DFT results

| formula | space group | case | theory | remark | result |
|---|---|---|---|---|---|
| TiV₂C₂ | Immm | - | PET-OMAD-S (machine-learned potential) | - | shear modulus (Hill average) 143.0 GPa; Young's modulus (Hill average) 348.2 GPa; Poisson's ratio (Hill average) 0.217; longitudinal speed of sound in a polycrystal 8.606 km/s; transverse speed of sound in a polycrystal 5.172 km/s; elastic Debye temperature 770.6 K |
| InGa₅P₃Bi₃ | P3m1 | - | r2SCAN+SOC | - | density of states within about 0.4 eV of the Fermi level 0.160 states/eV per atom |
| L12 TiPt3 | Pm-3m | - | MACE-MPA-0 (machine-learned potential) | without LO-TO splitting | highest zone-center phonon 182 cm-1 |
| GaAsS₄ | I-4 | - | DFT (LDA) | doubtful: it relaxed to a cell whose proportions differ from the given one's by over 8% | electron effective mass 0.58 m_e |
| GaAlNP | R3m | - | DFT (LDA) | - | elastic constant C44 54.16 GPa; Poisson's ratio (Hill average) 0.292; Vickers hardness (empirical estimate) 8.194 GPa; longitudinal speed of sound in a polycrystal 6.917 km/s; transverse speed of sound in a polycrystal 3.747 km/s; elastic Debye temperature 502.3 K |
| AlInSi₂S₆ | Cm | - | r2SCAN+D3(BJ) | - | lattice constant a 12.12 Å; lattice constant b 3.465 Å; lattice constant c 9.938 Å; density 3.106 g/cm³; mean distance to the nearest neighbour 2.214 Å; β of the conventional cell 91.50 ° |
| Ag₃AlGa₂Se₆ | C2 | - | hybrid DFT (HSE06) | doubtful: it includes the strain energy of another functional's geometry | energy of mixing from AgAlSe2 and AgGaSe2 in the P-4m2 structure 0.479 meV/atom |
| PtPd₂ | Cmcm | -1.5% uniaxial strain parallel to [001] | AM05 | - | density of states within about 0.2 eV of the Fermi level 1.959 states/eV per atom |
| Ag₅Sn | C2 | - | MACE-MPA-0 (machine-learned potential) | - | lowest optical phonon at the zone centre (negative if imaginary) 54.65 cm⁻¹ |
| In₂Ga₆Se₇S | P3m1 | - | HSE06+D3(BJ) | - | lowest optical phonon at the zone centre (negative if imaginary) 13.95 cm⁻¹ |
| RbRhTe₂ | R-3m | - | DFT-PBEsol | - | hole mass (harmonic mean over directions) 0.552 m_e; shear modulus (Hill average) 23.90 GPa; Young's modulus (Hill average) 61.01 GPa; elastic constant C11 101.6 GPa; elastic constant C12 32.05 GPa |
| ordered Sb₂S₂.₅Te₀.₅ | C2/m | - | HSE03 | - | volume 34.6 Å³/atom |